DFT results

4H-SiC(0001) with a monolayer of H (one on each outermost Si atom), etch step (*C)3Si• + CHF3(g) → (*C)3SiF + CHF2(g) (the dangling bond taking F from CHF3), periodic slab with a lateral area of 0.98 nm² by transition-state theory on r²SCAN+rVV10 (remark: this method missed its lab check on barriers; on the hexagonally stacked one of this polytype's two terraces; semilocal DFT tends to lower or remove radicals' barriers) => log10 of the rate of crossing the barrier in s⁻¹ (from the gas at 1 Torr, per free site, 25 °C) -11.4, log10 of the rate of crossing the barrier in s⁻¹ (from the gas at 1 Torr, per free site, 250 °C) -5.3, log10 of the rate of crossing the barrier in s⁻¹ (from the gas at 1 Torr, per free site, 600 °C) -1.8, log10 of the rate constant of crossing the barrier in s⁻¹ (from the adsorbed state, 25 °C) -3.2
tungsten carbide (WC) (space group P-6m2), structure type WC, [0001] tensile test at a constant 8 GPa confining pressure, otherwise relaxed, stress and strain zeroed after hydrostatic loading by r2SCAN meta-GGA (remark: past the first instability in r2SCAN) => transverse strain (perpendicular to the load and to [2-1-10], at 15% tensile strain) -2.3 %, transverse strain (perpendicular to the load and to [2-1-10], at 17.5% tensile strain) -2.6 %, transverse strain (perpendicular to the load and to [2-1-10], at 20% tensile strain) -2.9 %, transverse strain (perpendicular to the load and to [2-1-10], at 22.5% tensile strain) -3.4 %, transverse strain (perpendicular to the load and to [2-1-10], at 25% tensile strain) -3.8 %, transverse strain (perpendicular to the load and to [2-1-10], at 27.5% tensile strain) -4.2 %
Ti2AlN (space group P6_3/mmc), bound O–vacancy pair, with the vacancy on the Ti site,, O neighboring 3 Al and 1 Ti, vacancy creation included, reference states: O2(g) for added O, elemental titanium for removed Ti by r²SCAN+rVV10 on rescaled r²SCAN geometries (remark: not checked against measurements) => solution energy (without zero-point energy) -0.28 eV, solution energy (with zero-point energy from r2SCAN) -0.24 eV
amorphous Nb2O5, reaction Nb-O + CH3OH → Nb-OCH3 + H-O of one molecule with one Nb-O bond, at one 2.05 Å bond picked as typical, with the attacked Nb bonded to 7 O, and the leaving O to 2 Nb at an angle of 110° to the bond by r²SCAN+rVV10 (remark: this method missed its lab check on reaction energies; a learned potential made the glass; other bonds change too; the search is unsure in glasses with a metal; the attacked bond doesn't fully break) => free energy of reaction (each gas at 1 bar, 25 °C) 0.73 eV, free energy of reaction (each gas at 1 bar, 400 °C) 1.51 eV, free energy of reaction (each gas at 1 bar, 900 °C) 2.50 eV
wurtzite gallium nitride (space group P6_3mc), N vacancy defect next to Ca substituting for Ga (Vac_N–Ca_Ga), charge +1, spin 1/2, about Cs symmetry, nucleus: Ca with 3 N at 2.21 to 2.25 Å, part of the defect, 3.21 Å from the atom with the most spin by DD-PBE0 on HSE06 geometries => quadrupole coupling eQVzz/h of ⁴³Ca -3.12 MHz, net spin on the atom (in its Voronoi cell) 0.130 electrons
an intermediate of the gas-phase protolysis Ti(N(CH3)2)3Cp + HCOOH → Ti(N(CH3)2)2(HCOO)Cp + HN(CH3)2, singlet, whose only reacting bonds are the old Ti-N and the new H-N by r²SCAN-D4//ωB97X-D3(BJ) (remark: not checked against measurements) => enthalpy at 298 K relative to the separated reactants -58.7 kJ/mol
H_i defect in amorphous In-W oxide, cation ratio In:W = 14:1, total charge -1, r(H–In)₁ = 1.85 Å, r(H–In)₂ = 2.03 Å, r(H···O) = 2.38 Å to the nearest O by r2SCAN meta-GGA (remark: a learned potential made the glass; this method's wavenumbers just missed their lab check) => highest harmonic wavenumber of H 1492 cm-1, Bader charge of H -0.45 e
HfO2/SiO2/(001) Si heterostructure, O atom (bonded to 2 Si at 1.60 to 1.75 Å with an angle of 160°; 3.3 Å from the defect's centre; 0.1 Å into the Si from the Si/SiO2 interface at the channel's upper face) at interstitial H (charge -1; 0.9 Å into the Si from the Si/SiO2 interface at the channel's upper face) in a stack by HSE06 ΔSCF (remark: atoms' shifts narrowly missed their lab check; one small model of the interface) => core-level O 1s binding-energy shift (relative to the same atom without the defect) -1.45 eV
HfO2/SiO2 on strained Si0.75Ge0.25(001) lattice-matched in plane to Si, Si atom (bonded to 3 Si at 2.37 to 2.38 Å; 2.1 Å from the defect's centre; 7.4 Å into the Si0.75Ge0.25 from the Si0.75Ge0.25/SiO2 interface at the channel's lower face) at a Si vacancy (charge -2; 7.3 Å into the Si0.75Ge0.25 from the Si0.75Ge0.25/SiO2 interface at the channel's upper face) in a stack by r²SCAN ΔSCF on HSE06 geometries (remark: atoms' shifts narrowly missed their lab check; one small model of the interface; the alloy is an ordered stand-in; an unsure alignment; the frozen core made Si's shifts 12% too large in test molecules; not converged with the cell's size) => core-level Si 2p binding-energy shift (relative to the same atom without the defect) -1.34 eV
(0001) surface of β-Si3N4 bearing 6.0 NH2 and 6.0 NH per square nanometer, band of the scissor of BH2 bonded to B and N (2 modes per cell) at the reacting site after the step N-H* + B2H6 → N-B2H5* + H2, lateral cell size 1.5 nm² by r²SCAN+rVV10 (remark: such values missed their lab check in r2SCAN+rVV10; the product may have lower forms) => harmonic wavenumber of the band's lowest mode 1188 cm-1, harmonic wavenumber of the band's highest mode 1199 cm-1, harmonic wavenumber (as seen by a field normal to the surface) 1199 cm-1, harmonic wavenumber (as seen by a field parallel to the surface) 1188 cm-1
clean (-111)-oriented monoclinic ZrO2 surface, intact adsorbed NF3, at a coverage of 0.75/nm² by r²SCAN on r²SCAN+rVV10 geometries (remark: at best metastable, as a reacted form is lower) => shift of the vacuum level by the adsorbate (relative to the adsorbate-free surface) -0.16 eV
Mo3Al (space group Pm-3n), V impurity, chemical potentials bounded by the elemental phases or spontaneous vacancy formation, competing compounds not considered by optB86b-vdW on r²SCAN geometries (remark: the same calculation in r2SCAN missed its lab check; this route is in doubt) => equilibrium activation energy of diffusion by Mo vacancies, from its most stable site (Mo-rich) 6.35 eV, equilibrium activation energy of diffusion by Mo vacancies, from its most stable site (Al-rich) 6.05 eV
the gas-phase silylation WOCl4 + Si2Cl6 → WO(SiCl3)Cl3 + SiCl4 by r²SCAN-D4//ωB97X-D3(BJ) (remark: not checked against measurements) => reaction enthalpy at 298 K -6.8 kJ/mol
α-cristobalite SiO2(101) slab bearing 4.9 single silanols (≡Si-OH) per square nanometer of surface, band of the Ge-O stretch of OH bonded to Ge (one mode per cell) at the reacting site before the step Ge-O-H* + Hf(NMe2)4 → Ge-O-Hf(NMe2)3* + HNMe2 (earlier: GeCl4 binds at O-H and loses Cl as HCl, then H2O replaces the grafted group's Cl with OH, releasing HCl (three times)), lateral cell size 1.6 nm² by rev-vdW-DF2 (remark: not checked against measurements) => infrared intensity (per cell, field normal to the surface) 1.0 km/mol
ZnO (space group P63mc), Cd on Zn's site at the perfect basal screw dislocation, Burgers vector 1/3⟨11-20⟩, line along ⟨11-20⟩, core structure: shuffle set, in the middle of a six-membered ring, one defect per 12.9 Å of line by r2SCAN meta-GGA (remark: this method missed its lab check in Si) => binding energy to the dislocation (positive if they attract, charge 0) 0.53 eV
hydroxylated (-111)-oriented monoclinic HfO2 surface with 2.3 × 10¹⁴ terminal and 2.3 × 10¹⁴ bridging OH per cm², band of the C-F stretch of CF bonded to C and two F (one mode per cell) at the reacting site after the step OH* + CF3COOH → O2CCF3* + H2O, lateral cell size 1.3 nm² by DFT (PBEsol) (remark: the product may have lower forms) => mean length of the stretching bonds 1.341 Å